Within r2SCAN+rVV10, Ba₄AsPBr₂ (space group P2/m) is found to have an electrons per atom (filled shells, P 3p) of 5.0, a band centre from the valence band top (filled shells, P 3p) of -0.39 eV, an electrons per atom (filled shells, Br 4p) of 5.8 and a band centre from the valence band top (filled shells, Br 4p) of -4.19 eV.

Within r2SCAN, CaPd₅P₂ (space group Immm) is found to have a density of 8.01 g/cm³.

TlCuRhBr₆ (space group C2) was studied in HSE06, where its computed band gap equals 1.41 eV.

Within r2SCAN+rVV10, Cs₂NaPuAt₆ (space group Fm3̄m) is found to have a nearest neighbours (Na–At) of 3.13 Å, a nearest neighbours (Pu–At) of 3.15 Å and a nearest neighbours (Cs–At) of 4.44 Å.

Li₂AgHgF₆ (space group P1) was studied in r2SCAN, where its net moment equals 0.00 μB per atom.

Within r2SCAN+U, cubic cesium manganese fluoride is found to have a field gradient Vzz (Cs) of 0.00 ×10²¹ V/m², a field gradient Vzz (Mn) of 0.00 ×10²¹ V/m², a field gradient Vzz (F) of 7.44 ×10²¹ V/m² and a field gradient's asymmetry (F) of 0.00.

ScMgZrTi (space group P4mm) was studied in r2SCAN, where its plasma frequency equals 2.44 eV, its rms Fermi velocity equals 2.62 ×10⁵ m/s, its resistivity times mean free path equals 23.6 ×10⁻¹⁶ Ω m², its lowest plasma frequency equals 1.94 eV, its highest plasma frequency equals 2.66 eV and its resistivity times mean free path along best axis equals 19.4 ×10⁻¹⁶ Ω m².

Within r2SCAN, ScHfCo4 (space group F-43m) is found to have a Curie temperature of 633 K, a mean field temperature of 980 K, a Curie Weiss temperature of 980 K and a magnon bandwidth of 683 meV.